Computed values

compound  system  functional  bond length d(Si-F) [Å]  min. Si-O bond distance [Å]  longest Si-O bond distance [Å]  bond length between surface Si and adsorbate N [Å]
α-cristobalite SiO<sub>2</sub>(101) surface with 4.9 F atoms per nm²  surface Si atom (bonded to F and 3 O, and to N of the adsorbate; 1.2 Å below the adsorbate-free surface's top heavy atom) beside intact adsorbed SiMe3(NMe2), coverage = 0.61/nm2  r2SCAN+rVV10  1.62  1.64  1.70  2.07